Calculated properties

DFT (PBEsol) predicts that a neutral vacancy on the Zn sublattice (site 1 of 6) in Zn3S2Se (#8) (36-atom cell, μi = μi(pure element)) has a formation energy of 3.76 eV.
PBE+D3(BJ) gives substitutional I on the Se site in NbSn3S6Se2 (#164) (substitution level 1/6) a DOS within ~0.4 eV of EF of 0.295 states/eV per atom.
rev-vdW-DF2 predicts that a neutral Mo vacancy in ZrMoSe2Te2 (Pm) (24-atom cell) has a DOS within ~0.4 eV of EF of 0.625 states/eV per atom.
DFT (PBEsol) predicts that the (001) surface of Ta2MoSi6 (C222) (19.6 Å film) has a DOS within ~0.2 eV of EF of 0.497 states/eV per atom.